{"compound": "Sc4P3Se", "space_group": "Cmmm", "method": "r²SCAN", "spectral reflectance R(λ) at 450 nm [%]": 38, "spectral reflectance R(λ) at 550 nm [%]": 36, "spectral reflectance R(λ) at 633 nm [%]": 34, "spectral reflectance R(λ) at 650 nm [%]": 34}
{"compound": "Pd6Ag2P", "space_group": "Fm-3m", "method": "r²SCAN", "spectral reflectance R(λ) at 450 nm [%]": 47, "spectral reflectance R(λ) at 550 nm [%]": 48, "spectral reflectance R(λ) at 633 nm [%]": 60, "spectral reflectance R(λ) at 650 nm [%]": 61}
{"compound": "CoRuZnGe", "space_group": "F-43m", "method": "r²SCAN", "spectral reflectance R(λ) at 450 nm [%]": 47, "spectral reflectance R(λ) at 550 nm [%]": 53, "spectral reflectance R(λ) at 633 nm [%]": 56, "spectral reflectance R(λ) at 650 nm [%]": 56}
{"compound": "Y8SiTe3S3", "space_group": "R-3m", "method": "r2SCAN+rVV10", "spectral reflectance R(λ) at 450 nm [%]": 28, "spectral reflectance R(λ) at 550 nm [%]": 35, "spectral reflectance R(λ) at 633 nm [%]": 40, "spectral reflectance R(λ) at 650 nm [%]": 41}
{"compound": "Zr4Al2CN", "space_group": "P-3m1", "method": "r²SCAN", "spectral reflectance R(λ) at 450 nm [%]": 50, "spectral reflectance R(λ) at 550 nm [%]": 47, "spectral reflectance R(λ) at 633 nm [%]": 47, "spectral reflectance R(λ) at 650 nm [%]": 47}
{"compound": "Zr3Fe2Co", "space_group": "P4/mmm", "method": "r²SCAN", "spectral reflectance R(λ) at 450 nm [%]": 49, "spectral reflectance R(λ) at 550 nm [%]": 52, "spectral reflectance R(λ) at 633 nm [%]": 53, "spectral reflectance R(λ) at 650 nm [%]": 52}
{"compound": "Ca2AgAl4Si3", "space_group": "P-4m2", "method": "r²SCAN", "spectral reflectance R(λ) at 450 nm [%]": 58, "spectral reflectance R(λ) at 550 nm [%]": 52, "spectral reflectance R(λ) at 633 nm [%]": 56, "spectral reflectance R(λ) at 650 nm [%]": 57}
{"compound": "Ag3InGa9", "space_group": "C2/m", "method": "r²SCAN", "spectral reflectance R(λ) at 450 nm [%]": 84, "spectral reflectance R(λ) at 550 nm [%]": 85, "spectral reflectance R(λ) at 633 nm [%]": 85, "spectral reflectance R(λ) at 650 nm [%]": 85}
{"compound": "FeB-type hafnium monoboride", "space_group": "Pnma", "method": "r²SCAN", "spectral reflectance R(λ) at 450 nm [%]": 42, "spectral reflectance R(λ) at 550 nm [%]": 42, "spectral reflectance R(λ) at 633 nm [%]": 42, "spectral reflectance R(λ) at 650 nm [%]": 42}
{"compound": "LiBa2Ag3Sb4", "space_group": "P-4m2", "method": "r2SCAN+rVV10", "spectral reflectance R(λ) at 450 nm [%]": 40, "spectral reflectance R(λ) at 550 nm [%]": 33, "spectral reflectance R(λ) at 633 nm [%]": 31, "spectral reflectance R(λ) at 650 nm [%]": 29}
{"compound": "Ba4SrAl5Sn", "space_group": "P-6m2", "method": "r²SCAN", "spectral reflectance R(λ) at 450 nm [%]": 47, "spectral reflectance R(λ) at 550 nm [%]": 51, "spectral reflectance R(λ) at 633 nm [%]": 52, "spectral reflectance R(λ) at 650 nm [%]": 53}
{"compound": "ordered AgIn0.5Al0.5", "space_group": "C2/m", "method": "r²SCAN", "spectral reflectance R(λ) at 450 nm [%]": 77, "spectral reflectance R(λ) at 550 nm [%]": 76, "spectral reflectance R(λ) at 633 nm [%]": 76, "spectral reflectance R(λ) at 650 nm [%]": 75}
{"compound": "Nb12RuSn3", "space_group": "Pmmm", "method": "r²SCAN", "spectral reflectance R(λ) at 450 nm [%]": 56, "spectral reflectance R(λ) at 550 nm [%]": 61, "spectral reflectance R(λ) at 633 nm [%]": 65, "spectral reflectance R(λ) at 650 nm [%]": 66}
{"compound": "Ca4SiSb", "space_group": "P4/mmm", "method": "r²SCAN", "spectral reflectance R(λ) at 450 nm [%]": 32, "spectral reflectance R(λ) at 550 nm [%]": 30, "spectral reflectance R(λ) at 633 nm [%]": 27, "spectral reflectance R(λ) at 650 nm [%]": 26}
{"compound": "Y2Pd9Ag", "space_group": "P4/mmm", "method": "r²SCAN", "spectral reflectance R(λ) at 450 nm [%]": 54, "spectral reflectance R(λ) at 550 nm [%]": 48, "spectral reflectance R(λ) at 633 nm [%]": 45, "spectral reflectance R(λ) at 650 nm [%]": 46}
{"compound": "TiPt7Si2", "space_group": "I4/mmm", "method": "r²SCAN", "spectral reflectance R(λ) at 450 nm [%]": 57, "spectral reflectance R(λ) at 550 nm [%]": 59, "spectral reflectance R(λ) at 633 nm [%]": 60, "spectral reflectance R(λ) at 650 nm [%]": 60}